Computed values

Within r²SCAN+rVV10, Cu3O2Cl2 in P-1 is found to have a mean atomic volume of 14.7 Å³/atom.
Within r2SCAN meta-GGA, La2Ag12Al5 in R-3m is found to have a mean atomic volume of 19.0 Å³/atom.
Within r2SCAN meta-GGA, YIrAsO in P4/nmm is found to have a mean atomic volume of 16.3 Å³/atom.
Ag5AuZn4 in C2/m was studied in r2SCAN meta-GGA, where its mean atomic volume equals 16.7 Å³/atom.
BiPSe4 in C2/c was studied in r²SCAN+rVV10, where its mean atomic volume equals 30.5 Å³/atom.
Tl3CuAu2Cl9 in P-3m1 was studied in r²SCAN+rVV10, where its mean atomic volume equals 24.1 Å³/atom.
SrAuIn in Pnma was studied in r2SCAN meta-GGA, where its mean atomic volume equals 26.3 Å³/atom.
Within r2SCAN meta-GGA, Na2Li2ZnTeO6 in C2 is found to have a mean atomic volume of 10.5 Å³/atom.
Within r2SCAN meta-GGA, rubidium orthophosphate in Pnma is found to have a mean atomic volume of 19.1 Å³/atom.
Within r2SCAN meta-GGA, Ac5Nb2O12 in C2/m is found to have a mean atomic volume of 17.0 Å³/atom.
Within r2SCAN meta-GGA, ordered Zr0.5Ti0.5V2 in I-4m2 is found to have a mean atomic volume of 16.0 Å³/atom.
Within r2SCAN meta-GGA, Ga23O27N5 in P1 is found to have a mean atomic volume of 10.3 Å³/atom.
Within r2SCAN meta-GGA, LuZn2 in Imma is found to have a mean atomic volume of 18.5 Å³/atom.
Within r2SCAN meta-GGA, SrGa3Ge in I4mm is found to have a mean atomic volume of 21.5 Å³/atom.
Ba4OS3 in Pmm2 was studied in r²SCAN+rVV10, where its mean atomic volume equals 30.1 Å³/atom.
Within r2SCAN meta-GGA, Li2AcNpF8 in I-4 is found to have a mean atomic volume of 14.1 Å³/atom.